{"compound": "LaAuZnAs2", "space_group": "No. 156", "method": "r2SCAN", "density of states N(E) averaged over approximately EF ± 0.2 eV [states/eV per atom]": 0.046}
{"compound": "NbFe2In", "space_group": "No. 225", "system": "(110) surface, 4.3 Å film", "method": "r2SCAN+SOC", "density of states N(E) averaged over approximately EF ± 0.2 eV [states/eV per atom]": 1.044, "largest local spin magnetic moment μ_spin [μ_B]": 2.746, "magnitude of the largest atomic orbital magnetic moment [μ_B]": 0.065}
{"compound": "PtPb2", "space_group": "I4/mcm", "system": "(100) surface, 10.5 Å film", "method": "rev-vdW-DF2", "density of states N(E) averaged over approximately EF ± 0.2 eV [states/eV per atom]": 0.643}
{"compound": "PtNi5Al6", "space_group": "No. 65", "system": "(010) surface, 18.5 Å film", "method": "r2SCAN", "density of states N(E) averaged over approximately EF ± 0.2 eV [states/eV per atom]": 0.427}
{"compound": "Ti6TaIn5", "space_group": "No. 65", "system": "(010) surface, 6.6 Å film", "method": "vdW-DF2", "density of states N(E) averaged over approximately EF ± 0.2 eV [states/eV per atom]": 1.539}
{"compound": "Ra2LaOsO6", "space_group": "No. 225", "system": "(110) surface, 12.2 Å film", "method": "PBEsol", "remark": "not the ground state", "density of states N(E) averaged over approximately EF ± 0.2 eV [states/eV per atom]": 0.359, "spin polarisation in the vicinity of the Fermi level [%]": -25.03, "largest local spin magnetic moment μ_spin [μ_B]": 1.221}
{"compound": "CsCl-type TmAu", "space_group": "Pm-3m", "system": "(110) surface, 7.5 Å film", "method": "r2SCAN", "remark": "doubtful: the cells may be in different spin or electronic states, so their differences needn't come from the stated change", "density of states N(E) averaged over approximately EF ± 0.2 eV [states/eV per atom]": 1.882, "spin polarisation in the vicinity of the Fermi level [%]": -63.12, "largest local spin magnetic moment μ_spin [μ_B]": 1.515}
{"compound": "Ti5Nb", "space_group": "No. 38", "system": "(110) surface, 7.8 Å film", "method": "PBEsol", "density of states N(E) averaged over approximately EF ± 0.2 eV [states/eV per atom]": 1.389}